First-principles data

Q: What does r2SCAN give for K_Si in MoSi2 [I4/mmm]?
A: The net Bader charge of potassium is 0.45 e, the magnetic moment on the K atom is 0 μB, the Ω_rel is 12.8 Å3, the nearest K–Mo separation is 2.45 angstrom and the nearest K–Si separation is 2.70 angstrom.

Q: What does HSE06 give for hydrogen interstitial defect in a-In-Sn-O, In/Sn = 9/1 (structure 1, 153 atoms per cell, E_F = E_C, μ = ½E(H2)) (remark: a learned potential made the glass; not checked against measurements)?
A: The formation energy E^f[X^q] of the lowest-energy site, q = +1 is -1.80 eV and the defect formation energy at the lowest-energy site (q = -1, only the hydride counted for q = -1) is 1.51 eV.